Formula & Space group & System & Theory & Remark & Result \\
\hline
MgLaPd₂Ge₂ (magnesium lanthanum palladium germanide) & P-3m1, #164 & (10-10) facet, 15.0 Å film & r2SCAN+SOC & - & electronic density of states near the Fermi level (within about 0.2 eV) 0.523 states/eV per atom \\
Co3AgCu2 & P3m1 & (11-20) surface, 7.7 Å film & HSE06 & - & electronic density of states near the Fermi level (within about 0.2 eV) 0.252 states/eV per atom; spin polarization ratio near the Fermi energy -3.42 % \\
intermetallic CuAu₅Sn₄ & I4, #79 & (110) facet, 5.9 Å film & BLYP & doubtful & electronic density of states near the Fermi level (within about 0.2 eV) 0.369 states/eV per atom \\
BaIr₈P₄ (barium iridium phosphide) & I4/m, #87 & (110) facet, 7.3 Å film & PBEsol & - & electronic density of states near the Fermi level (within about 0.2 eV) 0.426 states/eV per atom \\
intermetallic Ru₃Ir₃Co & R3m, #160 & (11-20) facet, 6.7 Å film & r²SCAN & doubtful & electronic density of states near the Fermi level (within about 0.2 eV) 1.073 states/eV per atom; spin polarization ratio near the Fermi energy -9.90 %; highest spin moment of any atom 2.138 μ_B \\
intermetallic Y₂Ni₃ & Cmce, #64 & (110) facet, 8.8 Å film & HSE12s & - & electronic density of states near the Fermi level (within about 0.2 eV) 0.587 states/eV per atom \\
Ti2Mo2N3 & I4/mmm & (100) surface, 10.5 Å film & PBEsol & - & electronic density of states near the Fermi level (within about 0.2 eV) 0.511 states/eV per atom \\
YSc2Ni3 & P4/mmm & (110) surface, 6.8 Å film & LDA & doubtful & electronic density of states near the Fermi level (within about 0.2 eV) 0.770 states/eV per atom \\